{"compound": "La2Ni5Cu5", "space_group": "Amm2", "method": "optB88-vdW", "remark": "doubtful: it includes the strain energy of another functional's geometry", "formation energy [eV/atom]": -0.27}